DFT results

Task: estimate the rSCAN result for wurtzite zinc monoxide (+4.5% shear deformation between [0001] and [1-100]).
Answer: computed bandgap 1.24 eV
Experiment gives unstrained ZnO (P63mc) a band gap of 3.35 eV (300 K).

Q: What does r²SCAN give for monoclinic Ca3Cd2As4 in C2/m?
A: The d_avg (As site to first-shell neighbours) is 2.860 angstrom.

Q: What does optPBE-vdW give for trigonal AlGeO3 in P-31m?
A: The C13 is 61.83 GPa, the C33 is 191.9 GPa, the C44 is 39.10 GPa, the Poisson's ratio (Hill) is 0.279, the longitudinal wave velocity of the polycrystalline aggregate is 7.355 km s⁻¹ and the transverse elastic wave velocity in the polycrystal is 4.070 km s⁻¹.

Q: What does SCAN+rVV10 give for tetragonal BeCdO2 in I-42d (+2% uniaxial strain parallel to [100])?
A: The strain energy Es is 1.727 meV atom⁻¹ and the uniaxial stress (tension positive) is 2.680 GPa.

Q: What does HSE give for monoclinic MgPb3S4 in C2/m?
A: The computed direct gap Eg,dir is 1.867 eV.

Q: What does rVV10 give for monoclinic TiSn2Se6 in C2/m (-3.6% strain along [010], no Poisson relaxation) (remark: without LO-TO splitting)?
A: The highest optical phonon frequency at Γ is 249 1/cm.

Q: What does HSE give for orthorhombic Ti3Mn in Immm (pressure: 3 GPa)?
A: The computed bandgap is 0.00 eV.

Task: estimate the TASK result for rhombohedral SrBi2HfO6 in R3 (pressure: 6 GPa).
Answer: computed direct gap Eg,dir 4.492 eV

Task: estimate the LAK result for trigonal InSnSb in P3m1 (+1.5% strain along [0001], no Poisson relaxation).
Answer: computed bandgap 0.00 eV

Task: estimate the SevenNet-0 (machine-learned potential) result for Zr4TiMoN6 in P3m1.
Answer: C44 101.0 GPa, Poisson's ratio (Hill) 0.366, longitudinal wave velocity of the polycrystalline aggregate 6.847 km s⁻¹, transverse elastic wave velocity in the polycrystal 3.148 km s⁻¹ and θD^el 467.9 K

Task: estimate the BEEF-vdW result for orthorhombic Ti2SeS in Imma (remark: doubtful: it relaxed to a cell whose proportions differ from the given one's by over 8%).
Answer: formation energy from the elements -1.19 eV/atom

Task: estimate the HSEsol result for ω-titanium (+1.5% uniaxial strain parallel to [0001]).
Answer: min. optical phonon freq. at Γ (imag. as negative) 145.3 1/cm